Calculated properties

Calculations on indium replacing boron in c-BP (neutral defects, 1 × 10²⁰ cm⁻³, 300 K, RTA) with r2SCAN + T-matrix and Boltzmann transport (remark: this method missed its lab check) yield an upper cutoff frequency for 50% of the cumulative phonon thermal conductivity of 5.8 THz and a phonon mean free path at 50% cumulative thermal conductivity of 95 nm.

Calculations on fluorine replacing arsenic in zinc-blende GaAs (q = +2, F relaxed off-site, no electron–phonon scattering, defect density 1e20 cm⁻³, T = 300 K, relaxation time approximation) with HSE06 (partly with r2SCAN force constants) + T-matrix and Boltzmann transport (remark: the same calculation in r2SCAN missed its lab check on dopants that give free carriers; the defect's scattering is probably a little low) yield an upper cutoff frequency for 50% of the cumulative phonon thermal conductivity of 1.2 THz and a phonon mean free path at 50% cumulative thermal conductivity of 190 nm.

Calculations on hafnium replacing silicon in 4H-SiC (polytype 4H, quasicubic silicon site, 1×10^20 charge-neutral defects per cm³, RTA solution at 300 K) with HSE06 (partly with r2SCAN force constants) + T-matrix and Boltzmann transport (remark: the same calculation in r2SCAN missed its lab check; from a small supercell, whose images affect the defect strongly) yield an upper cutoff frequency for 50% of the cumulative phonon thermal conductivity of 6.1 THz and a phonon mean free path at 50% cumulative thermal conductivity of 85 nm.

Calculations on Mn on Al's site in wurtzite AlN (P63mc) (charge -1, 5 unpaired electrons, no free-carrier scattering, 1e20 defects/cm³, 300 K, relaxation-time approximation) with r2SCAN + T-matrix and Boltzmann transport (remark: this method missed its lab check on dopants that give free carriers; the defect's scattering is probably a little low; leaves out scattering by the defect's spin or reorientation) yield an upper cutoff frequency for 50% of the cumulative phonon thermal conductivity of 3.3 THz and a phonon mean free path at 50% cumulative thermal conductivity of 560 nm.